DFT results

ZrTi5Fe4Cu2 (I4/mmm) by DFT-r2SCAN → volume 13.7 Å^3/atom